Computed values

H-terminated Si$_{0.5}$Ge$_{0.5}$(100)-(2×1) with one H per dimer atom, etch step (*Ge)GeH3 → *GeH + GeH2(g) (GeH2 leaving; once the site has reacted with 2 H2), lateral cell size: 1.22 nm²
functional: rev-vdW-DF2//r2SCAN+rVV10
remark: r2SCAN+rVV10 missed its lab check on barriers; a lower path may exist; one random arrangement of the alloy; the products lie above the transition state; the saddle covers only part of the step
activation energy E$_{a}$: 1.28 eV
maximum energy increase from any state to any later state along the reaction path, counting desorption: 2.00 eV

amorphous SiO$_{2}$ with an areal fluorine density of 4.1 atoms/nm², etch step (*O)SiF3 + HF(g) + H2O(g) → *OH + H2O(g) + SiF4(g) (HF breaking the last Si-O back bond, with H2O as the proton's relay; once the site has reacted with 1 HF), at the silicon atom originally bound to fluorine at 1.56, 1.57 and 1.57 Å and to oxygen at 1.61 Å, with the 1.61 Å bond being cleaved, 1.45 nm² slab model
functional: r2SCAN+rVV10
remark: this method missed its lab check on barriers; one patch of a glass that a learned potential made; one site of one small amorphous model; the saddle may be that of another motion; the surface is metastable, as it has a lower form
activation energy from the adsorbed state: 0.55 eV
ΔE‡ measured from the separated reactants: -0.58 eV
reverse activation energy relative to the adsorbed products: 0.66 eV
maximum energy increase from any state to any later state along the reaction path, counting desorption: 1.05 eV

β-Si$_{3}$N$_{4}$ (0001) slab, Si-H coverage 6.0 nm⁻² and NH coverage 6.0 nm⁻², etch step (*N)2(*NH)SiH + HF(g) + NH3(g) → (*N)2SiHF···*NH2 + NH3(g) (HF adding across the Si-N back bond (to *NH), with NH3 as the proton's relay), lateral cell size: 1.50 nm²
functional: RPBE//r2SCAN+rVV10
remark: r2SCAN+rVV10 missed its lab check on barriers
activation energy from the adsorbed state: 1.56 eV
ΔE‡ measured from the separated reactants: 1.00 eV
reverse activation energy relative to the adsorbed products: 0.29 eV
maximum energy increase from any state to any later state along the reaction path, counting desorption: 1.56 eV

H-terminated Ge(001)-(2×1) except at the reaction site, reaction Ga(CH3)2* + H* → GaCH3* + CH4(g) (elimination from an adsorbed fragment; the group's CH3 leaves with the other site's H) at the two atoms of one dimer (Ge-Ga(CH3)2 and Ge-H), 2.56 nm² simulation cell
functional: ωB97M-V//r2SCAN+rVV10
remark: not checked against measurements
energy barrier: 2.08 eV
reverse activation energy from the adsorbed products: 1.41 eV